{"compound": "reaction MoFCl3(g) + e⁻ → MoCl3⁺(g) + F⁻(g) + e⁻", "method": "PBE0-D3(BJ)//ωB97X-D3(BJ)", "remark": "not checked against measurements", "minimum energy thermochemically required for the reaction at 0 K [eV]": 10.31}
{"compound": "gas-phase dissociative ionization e⁻ + ReO(OMe) → Re(OMe) + O⁺ + 2 e⁻", "method": "B2GP-PLYP-D3(BJ)//ωB97X-D3(BJ)", "remark": "not checked against measurements", "minimum energy thermochemically required for the reaction at 0 K [eV]": 20.89}
{"compound": "gas-phase dissociative ionization e⁻ + SiH(OMe) → SiH⁺ + OCH3 + 2 e⁻", "method": "CCSD(T)//ωB97X-D3(BJ)", "remark": "not checked against measurements", "minimum energy thermochemically required for the reaction at 0 K [eV]": 12.60}
{"compound": "gas-phase electron-impact dissociative ionization TeS + e⁻ → Te⁺ + S + 2e⁻", "method": "ωB97M-V//ωB97X-D3(BJ)", "remark": "not checked against measurements", "minimum energy thermochemically required for the reaction at 0 K [eV]": 12.16}
{"compound": "gas-phase dissociative ionization e⁻ + RhCp(CO)(OH2) → Rh(CO)(OH2)⁺ + Cp + 2 e⁻", "method": "r2SCAN-D4//ωB97X-D3(BJ)", "remark": "not checked against measurements; a ground state's spin is unsure", "minimum energy thermochemically required for the reaction at 0 K [eV]": 10.06}
{"compound": "gas-phase DEA channel Se(SiH3)2 + e⁻ → Se(SiH3) + SiH3⁻", "method": "PBE0-D3(BJ)//ωB97X-D3(BJ)", "remark": "not checked against measurements", "minimum energy thermochemically required for the reaction at 0 K [eV]": 1.90}
{"compound": "gas-phase dissociative electron attachment e⁻ + Si(nPr)Cl2 → SiCl2 + nPr⁻", "method": "r2SCAN-D4//ωB97X-D3(BJ)", "remark": "not checked against measurements", "minimum energy thermochemically required for the reaction at 0 K [eV]": 2.20}
{"compound": "H atom elimination from CH3Br upon gas-phase electron capture to leave the CH2Br⁻ anion", "method": "PBE0-D3(BJ)//ωB97X-D3(BJ)", "remark": "not checked against measurements", "minimum energy thermochemically required for the reaction at 0 K [eV]": 3.38}